Computed values

Within PBEsol ΔSCF on r²SCAN+rVV10 geometries, an O atom (in C2H5O; bonded to C, and to Hf of the surface) of reacted Si(OEt)4 (split into C6H15O3Si (on Hf and O) and C2H5O (on Hf)) on fluorinated monoclinic HfO2(001), with 7.6 bridging F per nm² (coverage 0.95 per nm²) (remark: its lab check passed, but had no case like this; one of several forms of this termination; the surface is metastable, as it has a lower form; other products may be lower) is found to have a core-level O 1s binding energy (from the vacuum level of the adsorbate-free surface, calibrated to one measured line) of 536.55 eV and a core-level O 1s binding-energy shift (relative to the substrate's own line) of 0.04 eV. Within HSE06-D3(BJ)//r²SCAN+rVV10, the reaction O-H* + O-Sn(NMe2)3* → (O)2Sn(NMe2)2* + HNMe2 (later ligand exchange; following O-H* + Sn(NMe2)4 → O-Sn(NMe2)3* + HNMe2; the grafted Sn is bonded to one O of the surface) on SiO2(101) (α-cristobalite, 4.9 single silanols/nm²) (A_cell = 1.63 nm²) (remark: r2SCAN+rVV10 missed its lab check on barriers; a higher saddle may lie on the way; the saddle covers only a later part of the step) is found to have an activation barrier of 0.26 eV and an overall barrier (largest rise from any state to a later one, desorption included) of 0.26 eV.